{"compound": "Ta(NMe2)5 adsorbed on fluorinated bixbyite In2O3(111), with 3.4 bridging F per nm²", "system": "intact molecule, surface coverage 0.56 nm^-2", "method": "rev-vdW-DF2//r2SCAN+rVV10", "remark": "not checked against measurements; a bond of the surface opens", "adsorption energy (negative if bound) [eV]": -1.46}
{"compound": "amorphous In-Ga-Zn oxide (In:Ga:Zn = 5:1:3)", "system": "O atom (bonded to 1 In and 2 Ga; 2.82 Å from the defect) at interstitial H (charge -1; as H on metal; nearest metals Zn at 1.7 Å, In at 1.9 Å, Zn at 2.5 Å, Ga at 2.9 Å and In at 3.2 Å)", "method": "LAK on r2SCAN geometries", "remark": "such values missed their lab check; a learned potential made the glass; usually not the lowest form at this charge", "quadrupole coupling C_Q of ¹⁷O [MHz]": 5.34}